Simulation summary

Within HSE, the (001) surface of La₂PtN₂ (I4/mmm) (12.6 Å thick film) (remark: doubtful: it includes the strain energy of another functional's geometry) is found to have an E_surf of 1.42 J/m².

The (110) surface of CaCuBi (F4̄3m) (4.7 Å thick film) was studied in optB88-vdW (remark: doubtful: it includes the strain energy of another functional's geometry), where its E_surf equals 0.79 J/m².

The (110) surface of Ni₂AuCu (P4mm) (7.7 Å thick film) was studied in EAM (force field), where its E_surf equals 1.43 J/m².

Within r²SCAN, the (0001) surface of Sr₂PtSn₆ (P3̄m1) (6.0 Å thick film) is found to have an E_surf of 0.59 J/m².